{"formula": "Ba2FeHfO6", "sg": "Fm-3m", "case": "point defect V_Ba^×, 30 atoms per supercell", "xc": "r²SCAN+rVV10", "electronic density of states near the Fermi level (within about 0.4 eV) [states/eV per atom]": 0.148, "spin polarization around the Fermi energy [%]": 68.68, "net magnetic moment of the simulation cell (spin only) [Bohr magnetons]": 10, "largest atomic spin magnetic moment [Bohr magnetons]": 3.163}
{"formula": "CaCu2Ge2Sc", "sg": "P-3m1", "xc": "MS-PBEl", "electronic density of states near the Fermi level (within about 0.4 eV) [states/eV per atom]": 0.347}
{"formula": "YPt2Pd3", "sg": "C2/m", "case": "Zn substituting for Pt (next to 6 Pd and 6 Pt), 1 in 12", "xc": "r²SCAN", "electronic density of states near the Fermi level (within about 0.4 eV) [states/eV per atom]": 0.707}
{"formula": "Al4CeNi", "sg": "Cmcm", "xc": "r²SCAN", "remark": "doubtful: the average over energy may be far from the value at the Fermi level itself, and can even change the other way", "electronic density of states near the Fermi level (within about 0.4 eV) [states/eV per atom]": 1.252}
{"formula": "Au9LaZn3", "sg": "P-1", "case": "point defect La_Au^× (12-fold site), 26 atoms per supercell", "xc": "HSE", "electronic density of states near the Fermi level (within about 0.4 eV) [states/eV per atom]": 0.305}
{"formula": "Hf5Te4", "sg": "I4/m", "case": "point defect Na_Hf (12-fold site), substituted fraction x = 1/15", "xc": "r²SCAN+SOC", "electronic density of states near the Fermi level (within about 0.4 eV) [states/eV per atom]": 0.526}
{"formula": "MoS8SnVW", "sg": "Cm", "xc": "rVV10", "electronic density of states near the Fermi level (within about 0.4 eV) [states/eV per atom]": 0.273, "spin polarization around the Fermi energy [%]": 25.06, "largest atomic spin magnetic moment [Bohr magnetons]": 1.024, "ΔE_mix vs. Imm2 W2VSnS8 and Imm2 Mo2VSnS8 [meV atom⁻¹]": -1.539}
{"formula": "Hf5N6Y", "sg": "C2/m", "xc": "rMS-RPBEl", "electronic density of states near the Fermi level (within about 0.4 eV) [states/eV per atom]": 0.298}
{"formula": "Ca2IrNi4Sb3", "sg": "C222", "case": "point defect Ag_Ni (site 3 of 3), substituted fraction x = 1/12", "xc": "GGA-PBEsol", "electronic density of states near the Fermi level (within about 0.4 eV) [states/eV per atom]": 0.776}
{"formula": "Pd4VW", "sg": "P4/mmm", "xc": "GGA-PBEsol", "electronic density of states near the Fermi level (within about 0.4 eV) [states/eV per atom]": 0.849}
{"formula": "AgAlZr", "sg": "P63/mmc", "case": "point defect Zn_Al, substituted fraction x = 1/12", "xc": "GGA-PBEsol", "electronic density of states near the Fermi level (within about 0.4 eV) [states/eV per atom]": 0.701}
{"formula": "Ba2Bi4CaPd3", "sg": "P-4m2", "xc": "OFR2", "electronic density of states near the Fermi level (within about 0.4 eV) [states/eV per atom]": 0.472}